Calculated properties

intermetallic HfRe₂ (P6₃/mmc, No. 194) by WC -> DOS within ~0.4 eV of E_F 0.873 states/eV per atom
intermetallic CoPd (R3̄m, No. 166) by GGA-PBE -> DOS within ~0.4 eV of E_F 1.230 states/eV per atom, spin polarization near the Fermi level -73.44 %, maximum site-projected spin moment 1.909 μ_B; vs experiment: CoPd (phase not stated): ordered moment 1.97 μB (for Co, neutron diffraction)
CoZn2O3 (Cmc21), spins ferromagnetic by revTPSS (remark: doubtful) -> DOS within ~0.4 eV of E_F 0.065 states/eV per atom, spin polarization near the Fermi level -59.13 %
zirconium platinum germanide (ZrPtGe) (P4/nmm, No. 129) by vdW-DF -> DOS within ~0.4 eV of E_F 0.419 states/eV per atom
ZrTiN2 (P3m1) by GGA-PBEsol -> DOS within ~0.4 eV of E_F 0.358 states/eV per atom
Sn7Si5 (Cm) by GGA-PBE -> DOS within ~0.4 eV of E_F 0.099 states/eV per atom
Ti5SiC6 (P31m) by revTPSS -> DOS within ~0.4 eV of E_F 0.100 states/eV per atom
molybdenum chromium oxide (MoCr₃O₈) (Cmmm, No. 65), pressurized to 6 GPa by r2SCAN meta-GGA -> DOS within ~0.4 eV of E_F 0.252 states/eV per atom, spin polarization near the Fermi level 92.81 %, maximum site-projected spin moment 2.605 μ_B
WZrS₂Se₂ (Pm, No. 6) by r2SCAN meta-GGA -> DOS within ~0.4 eV of E_F 0.471 states/eV per atom
TaNbN2 (P-6) by LAK -> DOS within ~0.4 eV of E_F 0.099 states/eV per atom
VW₄Ge₃Si₇ (Cm, No. 8), under biaxial strain of -3.6% in the (100) plane by r2SCAN meta-GGA -> DOS within ~0.4 eV of E_F 0.214 states/eV per atom
WMo6C7 (P-6m2), at 4 GPa by revTPSS -> DOS within ~0.4 eV of E_F 0.207 states/eV per atom
manganese telluride (Cmcm, No. 63), +1.2% [010] uniaxial strain by GGA-PBE -> DOS within ~0.4 eV of E_F 0.538 states/eV per atom, maximum site-projected spin moment 4.152 μ_B; vs experiment: unstrained MnTe (NiAs type, P63/mmc): ordered moment 5 μB (for Mn)
zirconium niobium ruthenium silicide (ZrNbRu₂Si₂) (Pm, No. 6), pressurized to 6 GPa by vdW-DF-C09 -> DOS within ~0.4 eV of E_F 0.612 states/eV per atom
sodium lithium vanadium oxide (NaLiVO₂) (Pm, No. 6) by GGA-PBEsol -> DOS within ~0.4 eV of E_F 0.457 states/eV per atom, maximum site-projected spin moment 1.674 μ_B
cobalt nickel silicide (CoNi₄Si₁₀) (I4/m, No. 87), under biaxial strain of -2% in the (001) plane by LAK -> DOS within ~0.4 eV of E_F 0.171 states/eV per atom